{"compound": "Cs6ZnSnS6", "space_group": "Cm", "method": "PBEsol+D3(BJ)", "remark": "doubtful: it includes the strain energy of another functional's geometry", "formation energy [eV/atom]": -1.36}
{"compound": "La2AsO2", "space_group": "I4/mmm", "method": "MACE-MPA-0 (machine-learned potential)", "formation energy [eV/atom]": -2.79}
{"compound": "NbAs", "space_group": "No. 194", "method": "GGA-PBEsol", "formation energy [eV/atom]": -0.50}
{"compound": "GeSnO2", "space_group": "No. 28", "method": "r²SCAN", "remark": "doubtful: it includes the strain energy of another functional's geometry", "formation energy [eV/atom]": -1.23}
{"compound": "HfSnZr2O8", "space_group": "No. 121", "method": "r²SCAN", "formation energy [eV/atom]": -3.23}
{"compound": "SnZrPb2O6", "space_group": "No. 25", "method": "vdW-DF-cx", "remark": "doubtful: it includes the strain energy of another functional's geometry", "formation energy [eV/atom]": -2.18}
{"compound": "ZrPd3Si2Ge2", "space_group": "Pm", "method": "MACE-MPA-0 (machine-learned potential)", "formation energy [eV/atom]": -0.44}
{"compound": "AlZrB4", "space_group": "No. 47", "method": "RPBE", "remark": "doubtful: it includes the strain energy of another functional's geometry", "formation energy [eV/atom]": -0.45}
{"compound": "VHf3O8", "space_group": "No. 65", "method": "GGA-PBE", "remark": "doubtful: it includes the strain energy of another functional's geometry", "formation energy [eV/atom]": -3.11}
{"compound": "Mo4S3Se4Te", "space_group": "No. 156", "method": "LDA", "remark": "doubtful: it includes the strain energy of another functional's geometry", "formation energy [eV/atom]": -0.78}
{"compound": "ScBN2", "space_group": "No. 156", "method": "GGA-PBEsol", "formation energy [eV/atom]": -0.92}
{"compound": "AlAgCo", "space_group": "No. 216", "method": "LAK", "remark": "not the ground state; doubtful: it includes the strain energy of another functional's geometry", "formation energy [eV/atom]": 0.64}
{"compound": "AlTi3HfN3", "space_group": "No. 164", "method": "LDA", "formation energy [eV/atom]": -1.78}
{"compound": "Al6N5P", "space_group": "No. 156", "method": "GGA-PBEsol", "formation energy [eV/atom]": -1.17}
{"compound": "Hf3ZrO8", "space_group": "No. 25", "method": "rSCAN", "remark": "doubtful: it includes the strain energy of another functional's geometry", "formation energy [eV/atom]": -3.70}
{"compound": "PbSr3F8", "space_group": "No. 65", "method": "PBE+D3", "remark": "doubtful: it includes the strain energy of another functional's geometry", "formation energy [eV/atom]": -3.58}